Computed values

Formula  Space group  Functional  Remark  Enthalpy of mixing ΔH$_{mix}$ from the Cm end members InAl$_5$N$_6$ and InB$_5$N$_6$ [meV/atom]
Al4 B1 In1 N6  Cm, monoclinic  PBEsol  doubtful: the cell and its end members may not have kept one structure  100.3
Al1 B4 In1 N6  Cm, monoclinic  PBE  doubtful: it includes the strain energy of another functional's geometry  168.4